Crystal	Symmetry	System	Theory	Remark	Formation energy [eV per atom]	experiment
Ni6N	P-31m	-	GGA-PBEsol	-	0.0	-
BaPdAs	P-6m2	-	RPA@r2SCAN	-	-1.0	-
Mo3Ru3AgAl	Pmm2	-	PET-MAD-S 1.6 (machine-learned potential)	-	0.2	-
Rh5AgP	P4/mmm	-	GGA-PBEsol	-	-0.1	-
Ni2B	P63/mmc	-	r²SCAN	-	-0.1	Ni2B (tetragonal, I4/mcm): formation enthalpy -63.8 kJ/mol (298 K)
Y2ErZn6Al6	Fmmm	-	PET-OMat-S (machine-learned potential)	-	-0.4	-
Pd3P2O8	P-1	-	DFT-LDA	doubtful: it includes the strain energy of another functional's geometry	-1.6	-
InGa6Sb4As3	R3m	-	vdW-DF	doubtful: it includes the strain energy of another functional's geometry	-0.2	-
Au2CuAlTe4	P1	-	GGA-PBEsol	-	-0.1	-
ZrTa2Fe3	P4/mmm	spins ferromagnetic	DFT-LDA	doubtful: it includes the strain energy of another functional's geometry	-0.2	-
Mg2ZrSnO6	R3	-	RPA@r2SCAN	-	-2.9	-
wurtzite MgS	P63mc	-	HSE	-	-1.6	MgS (Fm-3m): formation enthalpy -84.39 kcal/mol (298 K)
ZrMnCoSn	F-43m	-	PET-OMat-S (machine-learned potential)	-	-0.2	-
NbMoSi3C5	R3m	-	SCAN+rVV10	doubtful: it includes the strain energy of another functional's geometry	0.1	-
ScCdIn2	P4/mmm	-	MACE-MPA-0 (machine-learned potential)	-	-0.3	-
InC4Se2F2	P-1	-	rMS-RPBEl	doubtful: it includes the strain energy of another functional's geometry	-0.2	-